{"compound": "orthorhombic ordered TiGa0.5Al1.5", "space_group": "No. 65", "method": "PBEsol", "longitudinal speed of sound in a polycrystal [km/s]": 7.144, "transverse speed of sound in a polycrystal [km/s]": 4.327, "elastic Debye temperature [K]": 572.0}
{"compound": "monoclinic CsKBe2Br6", "space_group": "No. 8", "system": "biaxially strained by -0.75% in the (100) plane", "method": "PBEsol", "volume [Å³/atom]": 31.1}
{"compound": "monoclinic WAs2", "space_group": "No. 12", "system": "+3% uniaxial strain parallel to [010]", "method": "OFR2", "density of states within about 0.2 eV of the Fermi level [states/eV per atom]": 0.434, "energy relative to the unstrained cell [meV/atom]": 8.003, "uniaxial stress, positive in tension [GPa]": 4.788}
{"compound": "tetragonal ZrMoZn6", "space_group": "No. 123", "method": "HISS", "computed band gap [eV]": 0.00}